Calculated properties

| Crystal | Case | Method | Result |
|---|---|---|---|
| atomic H adsorbed on Al-terminated RuAl(100) precovered with 14.9 H per nm² | 1.07 nm² cell | rev-vdW-DF2 | shortest H–Ru bond length between adsorbate and surface 1.68 Å |
| Ru(acac)3 adsorbed on Ru(0001) precovered with 5.7 CO per nm² | 1.59 nm² cell, acac: acetylacetonate | rev-vdW-DF2 | shortest H–Ru bond length between adsorbate and surface 1.95 Å; shortest O–Ru bond length between adsorbate and surface 2.09 Å; shortest C–Ru bond length between adsorbate and surface 2.19 Å; longest intra-adsorbate C-C bond length 1.51 Å; d_max(Ru-O) within the adsorbate 2.07 Å; d_max(C-O) within the adsorbate 1.42 Å |